{"compound": "pristine iridium (111) substrate", "system": "C atom (bonded to O and 3 C) of intact adsorbed tBuOH, coverage 0.98 × 10¹⁴ cm⁻²", "method": "PBEsol ΔSCF on r²SCAN+rVV10 geometries", "remark": "its lab check passed, but had no case like this", "C 1s binding energy (referenced to the Fermi level, calibrated to one measured line) [eV]": 286.43}
{"compound": "one Ga atom on suspended single-layer 1H-MoTe2 with two vertically aligned Te vacancies, one per face", "system": "adatom binding site, substrate supercell of 61 atoms", "method": "r²SCAN+rVV10", "energy of the highest occupied state referenced to the atom-side vacuum level [eV]": -4.76, "LUMO energy relative to the vacuum level on the atom's side [eV]": -4.23}